Computed values

| Formula | Symmetry | System | Theory | Specific surface energy [J/m2] |
|---|---|---|---|---|
| Ra2CaWO6 | Fm-3m | (110) face, film thickness 9.0 Å | PET-MAD-S 1.6 (machine-learned potential) | 1.09 |
| Y6As5Bi | C2/m | (010) face, film thickness 12.4 Å | DFT-r2SCAN | 1.50 |